First-principles data

Q: What does r2SCAN, averaged at 300 K give for SrCaPb2S4 in P4/nmm?
A: The ⟨mh*⟩ is 0.28 m₀.

Q: What does rev-vdW-DF2 give for Rb3Cl2 in R-3m?
A: The average volume per atom is 44.8 A^3/atom.

Task: estimate the PBE result for LiBe3B2 in P6/mmm.
Answer: average volume per atom 8.1 A^3/atom

Q: What does r2SCAN+rVV10 with independent particles and HSE06's gap give for NaCuS in P6_3/mmc?
A: The ε∞ (IPA) is 5.73, the spread in the absorption edge across light polarizations is 2.61 eV, the photovoltaic efficiency limit for an absorber thickness of 500 nm is 29.8 % and the absorption coefficient at 589 nm is 4.99 per μm.

Task: estimate the r2SCAN result for marcasite-type ruthenium ditelluride.
Answer: computed VBM–CBM gap 0.52 eV
In the lab, RuTe2 (phase not stated) shows a band gap of 0.25 eV.

Task: estimate the HSE06 result for Rb3H2(OH) in P2/m.
Answer: computed minimum direct band gap 4.52 eV

Q: What does r2SCAN+rVV10, for the best-conducting or the mean polarisation give for Tl2Se2Br in I4/mmm?
A: The ħω_p of the lowest plasmon (most conductive polarisation or polarisation average) is 2.72 eV.

Q: What does PBEsol give for elpasolite-type K2LiFeF6?
A: The PBEsol thermal expansion mode cancellation ratio −α_neg/α_pos at 300 K is 0.0 %.